Calculated properties

amorphous oxide with a metal composition of In:Ga:Zn = 1:3:6, Zn atom (bonded to 4 O at 1.90 to 2.04 Å) (the higher in coupling of 2 such), pristine, quenched model 1 by r²SCAN (remark: such values missed their lab check; a learned potential made the glass) => quadrupole coupling C_Q of ⁶⁷Zn 24.6 MHz, field-gradient asymmetry η 0.58
amorphous oxide with a metal composition of In:Ga:Zn = 1:1:4, Zn atom (with a share of the trapped electrons; neighbours O at 1.89, 2.02 and 2.06 Å; nearest metal Ga at 2.35 Å; 2.35 Å from the defect) at interstitial H (charge -1; as a hydroxyl; nearest metals Zn at 2.3 Å, In at 2.6 Å, Ga at 2.7 Å, In at 2.8 Å and Ga at 2.8 Å) by HSE06 on r²SCAN geometries (remark: such values missed their lab check; a learned potential made the glass; it may ionize in a larger cell; metals trap two of the electrons, and in HSE06 such forms are almost never as stable as charge +1) => quadrupole coupling C_Q of ⁶⁷Zn -30.4 MHz, field-gradient asymmetry η 0.30
amorphous In-Ga-Zn oxide (In:Ga:Zn = 4:2:3), Zn atom (bonded to 5 O; to 4 O without the defect; 3.67 Å from the defect) at interstitial H (charge +1; as a hydroxyl; nearest metals Zn at 2.5 Å, Zn at 2.7 Å, Zn at 2.8 Å, In at 2.9 Å and Ga at 3.6 Å) by LAK on r²SCAN geometries (remark: such values missed their lab check; a learned potential made the glass) => quadrupole coupling C_Q of ⁶⁷Zn -25.6 MHz
amorphous InGaZnO4 (cooled at 270 K/ps), Zn atom (bonded to 4 O; 3.95 Å from the defect) at an O vacancy holding one H (charge -1; as H on metal; the missing O was bonded to 2 In and 2 Ga; nearest metals Ga at 2.1 Å, In at 2.4 Å, Ga at 2.4 Å, In at 2.8 Å and In at 3.2 Å) by LAK on r²SCAN geometries (remark: such values missed their lab check; a learned potential made the glass; it may ionize in a larger cell; metals trap two of the electrons, and in HSE06 such forms are almost never as stable as charge +1; includes a lasting rearrangement of the glass) => quadrupole coupling C_Q of ⁶⁷Zn 7.1 MHz
amorphous GaZnO_x (Ga/Zn = 1/5), Zn atom (neighbours O at 1.92, 1.95, 1.95 and 2.18 Å; nearest metal Zn at 2.84 Å; 3.42 Å from the defect) at an O vacancy (charge +2; the missing O was bonded to 4 Zn; nearest metals Zn at 2.3 Å, Zn at 2.7 Å, Zn at 2.8 Å, Zn at 3.4 Å and Zn at 3.7 Å) by r²SCAN (remark: such values missed their lab check; a learned potential made the glass) => quadrupole coupling C_Q of ⁶⁷Zn 28.4 MHz, field-gradient asymmetry η 0.09
amorphous In-Ga-Zn oxide (In:Ga:Zn = 3:1:2), Zn atom (bonded to 4 O at 1.90 to 2.02 Å), defect-free, quenched sample 6 by r²SCAN (remark: such values missed their lab check; a learned potential made the glass) => quadrupole coupling C_Q of ⁶⁷Zn -20.0 MHz, field-gradient asymmetry η 0.71
amorphous oxide with a metal composition of In:Ga:Zn = 2:1:1, Zn atom (bonded to 4 O; 3.53 Å from the defect) at interstitial H (charge -1; as a hydroxyl; nearest metals Zn at 2.4 Å, Zn at 2.5 Å, In at 2.6 Å, In at 2.8 Å and In at 3.0 Å) by HSE06 on r²SCAN geometries (remark: such values missed their lab check; a learned potential made the glass; metals trap two of the electrons, and in HSE06 such forms are almost never as stable as charge +1) => quadrupole coupling C_Q of ⁶⁷Zn -14.0 MHz
amorphous GaZnO_x (Ga/Zn = 1/2), Zn atom (neighbours O at 1.92, 1.92 and 2.05 Å; H at 1.63 Å; nearest metal Zn at 2.60 Å; 1.63 Å from the defect) at an O vacancy holding one H (charge -1; as H on metal; the missing O was bonded to 4 Zn; nearest metals Zn at 1.6 Å, Zn at 1.8 Å, Zn at 1.9 Å, Zn at 2.1 Å and Zn at 2.9 Å) by LAK on r²SCAN geometries (remark: such values missed their lab check; a learned potential made the glass; it may ionize in a larger cell; metals trap two of the electrons, and in HSE06 such forms are almost never as stable as charge +1) => quadrupole coupling C_Q of ⁶⁷Zn 32.4 MHz, field-gradient asymmetry η 0.38
amorphous oxide with a metal composition of In:Ga:Zn = 2:1:2, Zn atom (bonded to 4 O; 3.20 Å from the defect) at interstitial H (charge +1; as a hydroxyl; nearest metals Zn at 2.5 Å, Zn at 2.6 Å, In at 2.8 Å, Zn at 2.9 Å and Zn at 3.0 Å) by r²SCAN (remark: such values missed their lab check; a learned potential made the glass) => quadrupole coupling C_Q of ⁶⁷Zn 20.0 MHz, field-gradient asymmetry η 0.10
amorphous In-Ga-Zn oxide (In:Ga:Zn = 5:1:6), Zn atom (bonded to 4 O at 1.91 to 1.97 Å), defect-free, quenched sample 2 by r²SCAN (remark: such values missed their lab check; a learned potential made the glass) => quadrupole coupling C_Q of ⁶⁷Zn -16.5 MHz, field-gradient asymmetry η 0.82
amorphous oxide with a metal composition of In:Ga:Zn = 1:3:2, Zn atom (bonded to 4 O; 3.99 Å from the defect) at an O vacancy holding one H (charge +1; as H on metal; the missing O was bonded to 3 Ga; nearest metals Ga at 1.7 Å, Ga at 1.9 Å, Ga at 2.0 Å, Zn at 3.5 Å and Zn at 3.5 Å) by LAK on r²SCAN geometries (remark: such values missed their lab check; a learned potential made the glass) => quadrupole coupling C_Q of ⁶⁷Zn -14.1 MHz
amorphous GaZnO_x (Ga/Zn = 2/1), Zn atom (bonded to 4 O; 4.00 Å from the defect) (the higher in coupling of 2 such) at an O vacancy (charge 0; the missing O was bonded to 3 Ga; nearest metals Ga at 1.4 Å, Ga at 1.6 Å, Ga at 2.3 Å, Ga at 3.4 Å and Zn at 3.4 Å) by r²SCAN (remark: such values missed their lab check; a learned potential made the glass) => quadrupole coupling C_Q of ⁶⁷Zn -11.9 MHz, field-gradient asymmetry η 0.46